Simulation summary

amorphous InGaZnO4 (quenching rate = 270 K/ps) with one O atom replaced by N, averaged over sites by HSE06 (remark: a learned potential made the glass; not checked against measurements, and a related check on crystals missed; the sites that gave a value needn't be typical) => ΔE_rxn of O vacancy filling (½N2 reference, charge 0 → -1, EF = EC, negative when favored) 0.17 eV, ΔE_rxn of O vacancy filling (½N2 reference, charge +2 → -1, EF = EC, negative when favored) 0.05 eV